Simulation summary

crystal  space group  functional  result  measured
KO3Ta  R3m  GGA-PBE  density 6.817 g/cm^3; avg. NN distance rNN 2.159 angstrom; unit-cell parameter a 5.694 angstrom; c lattice constant 6.975 angstrom; mean distance d_avg of the 6 nearest atoms from the K site 2.839 angstrom  KO3Ta (cubic perovskite, Pm-3m): density 7.022 g/cm³ (calculated from crystal structure)
zinc-blende GeSi  -  GGA-PBE  density 3.784 g/cm^3; avg. NN distance rNN 2.430 angstrom; unit-cell parameter a 5.613 angstrom; d_min(Si–any atom) 2.430 angstrom  -
YPt2InBi  P4/nmm  GGA-PBEsol  density 11.65 g/cm^3; avg. NN distance rNN 2.760 angstrom; unit-cell parameter a 4.513 angstrom; c lattice constant 11.23 angstrom; mean distance d_avg of the 4 nearest atoms from the Bi site 2.810 angstrom  -
Ca2Hg2CTe  P-6  GGA-PBE  density 6.992 g/cm^3; avg. NN distance rNN 2.822 angstrom; unit-cell parameter a 7.760 angstrom; c lattice constant 8.484 angstrom; mean distance d_avg of the 9 nearest atoms from the Te site 3.243 angstrom  -
B1 InN  -  r²SCAN  density 8.474 g/cm^3; avg. NN distance rNN 2.328 angstrom; unit-cell parameter a 4.657 angstrom; mean distance d_avg of the 6 nearest atoms from the In site 2.328 angstrom  InN (hexagonal, P63mc): density 6.89 g/cm³
HfS8Zr3  Cmmm  GGA-PBEsol  density 5.044 g/cm^3; avg. NN distance rNN 2.618 angstrom; unit-cell parameter a 8.072 angstrom; length of lattice vector b 12.46 angstrom; c lattice constant 4.641 angstrom; mean distance d_avg of the 4 nearest atoms from the S site 2.677 angstrom  -
D019 Fe3Ga  -  GGA-PBE  density 8.111 g/cm^3; avg. NN distance rNN 2.506 angstrom; unit-cell parameter a 5.175 angstrom; c lattice constant 4.189 angstrom; mean distance d_avg of the 12 nearest atoms from the Fe site 2.574 angstrom  -
C2NTaTi2  I4mm  GGA-PBEsol  density 8.600 g/cm^3; avg. NN distance rNN 2.116 angstrom; unit-cell parameter a 3.063 angstrom; c lattice constant 12.95 angstrom; mean distance d_avg of the 6 nearest atoms from the Ta site 2.171 angstrom  -
PbSeSnTe  Pmm2  GGA-PBEsol  density 7.260 g/cm^3; avg. NN distance rNN 2.988 angstrom; unit-cell parameter a 4.372 angstrom; length of lattice vector b 6.194 angstrom; c lattice constant 4.498 angstrom; mean first-shell distance ⟨R⟩ for the Pb site 3.100 angstrom  -
cubic CsGeI3  Pm-3m  GGA-PBEsol  density 4.905 g/cm^3; avg. NN distance rNN 3.158 angstrom; unit-cell parameter a 5.833 angstrom; mean distance d_avg of the 12 nearest atoms from the Cs site 4.125 angstrom  a = 6.05 Å (cubic perovskite, 573 K)
Co9Mg5Sb7  P-6  GGA-PBEsol  density 7.232 g/cm^3; avg. NN distance rNN 2.551 angstrom; unit-cell parameter a 10.01 angstrom; c lattice constant 3.982 angstrom; mean distance d_avg of the 9 nearest atoms from the Sb site 2.682 angstrom  -
ThCr2Si2-type Co2S2Tl  -  GGA-PBE  density 7.048 g/cm^3; avg. NN distance rNN 2.440 angstrom; unit-cell parameter a 3.729 angstrom; c lattice constant 13.09 angstrom; mean distance d_avg of the 4 nearest atoms from the Co site 2.209 angstrom  a = 3.741, c = 12.956 Å
HgSeTeZn  Pmm2  PBE+D3(BJ)  density 7.721 g/cm^3; avg. NN distance rNN 2.718 angstrom; unit-cell parameter a 4.399 angstrom; length of lattice vector b 4.417 angstrom; c lattice constant 5.230 angstrom; mean distance d_avg of the 8 nearest atoms from the Hg site 2.934 angstrom  -
AgNb3  P2/m  r²SCAN  density 9.031 g/cm^3; avg. NN distance rNN 2.699 angstrom; unit-cell parameter a 2.699 angstrom; length of lattice vector b 4.748 angstrom; c lattice constant 5.620 angstrom; conventional-cell β 99.27 degrees  -
L10 FePd  P4/mmm  GGA-PBE  density 9.740 g/cm^3; avg. NN distance rNN 2.687 angstrom; unit-cell parameter a 2.709 angstrom; c lattice constant 3.770 angstrom; d_min(Pd–any atom) 2.687 angstrom  a = 2.73, c = 3.73 Å (L1_0, small primitive tetragonal cell)
AsGa5P4  I-4  GGA-PBEsol  density 4.417 g/cm^3; avg. NN distance rNN 2.363 angstrom; unit-cell parameter a 8.666 angstrom; c lattice constant 5.481 angstrom; mean distance d_avg of the 4 nearest atoms from the Ga site 2.374 angstrom  -
BiNbO6Sn2  Pmm2  rVV10  density 6.186 g/cm^3; avg. NN distance rNN 2.078 angstrom; unit-cell parameter a 3.924 angstrom; length of lattice vector b 8.025 angstrom; c lattice constant 5.416 angstrom; mean distance d_avg of the 6 nearest atoms from the Sn site 2.570 angstrom  -
Ca2AsBr  P-6m2  GGA-PBEsol  density 3.032 g/cm^3; avg. NN distance rNN 2.896 angstrom; unit-cell parameter a 5.066 angstrom; c lattice constant 5.791 angstrom; mean first-shell distance ⟨R⟩ for the Ca site 2.908 angstrom  -
AlFe2O9Sb3  Cmmm  GGA-PBEsol  density 6.715 g/cm^3; avg. NN distance rNN 1.973 angstrom; unit-cell parameter a 5.343 angstrom; length of lattice vector b 16.11 angstrom; c lattice constant 3.722 angstrom; mean distance d_avg of the 12 nearest atoms from the Sb site 2.661 angstrom  -
BiK4O5P  Amm2  GGA-PBE  density 3.141 g/cm^3; avg. NN distance rNN 2.186 angstrom; unit-cell parameter a 6.338 angstrom; length of lattice vector b 4.339 angstrom; c lattice constant 18.32 angstrom; mean distance d_avg of the 2 nearest atoms from the P site 1.562 angstrom  -
S4SeSn4Te3  Pm  r²SCAN+D3(BJ)  density 5.170 g/cm^3; avg. NN distance rNN 2.560 angstrom; unit-cell parameter a 6.694 angstrom; length of lattice vector b 4.097 angstrom; c lattice constant 12.47 angstrom; conventional-cell β 90.36 degrees  -
Cu7O4Tl  P2/m  r²SCAN  density 6.823 g/cm^3; avg. NN distance rNN 1.907 angstrom; unit-cell parameter a 4.322 angstrom; length of lattice vector b 5.935 angstrom; c lattice constant 6.886 angstrom; conventional-cell β 100.7 degrees  -
H2Sr  Fm-3m  GGA-PBEsol  density 3.061 g/cm^3; avg. NN distance rNN 2.509 angstrom; unit-cell parameter a 5.794 angstrom; mean distance d_avg of the 4 nearest atoms from the H site 2.509 angstrom  H2Sr (distorted PbCl2 type, Pnma): density 3.27 g/cm³
BaO6SrZr2  P4/mmm  GGA-PBE  density 5.620 g/cm^3; avg. NN distance rNN 2.267 angstrom; unit-cell parameter a 4.205 angstrom; c lattice constant 8.410 angstrom; mean first-shell distance ⟨R⟩ for the Zr site 2.100 angstrom  -